DFT results

HfCl2Br2 [P2/c], S substituting for Br, 1 in 12; r²SCAN+D3(BJ); substitution energy: 2.39 eV
CePd2In [P63/mmc], Ag substituting for In, 1 in 8; MACE-MPA-0 (machine-learned potential); substitution energy: 0.90 eV
Pd3Ag13 [Amm2, orthorhombic], Pt_Ag (site 4 of 7), 1/26 substitution; SevenNet-0 (machine-learned potential); substitution energy: 0.06 eV
Mg4PbP2As2 [P4/mmm, tetragonal], Si_As (4-fold site), 1/8 substitution; r²SCAN+rVV10 (remark: doubtful: it includes the strain energy of another functional's geometry); substitution energy: 0.97 eV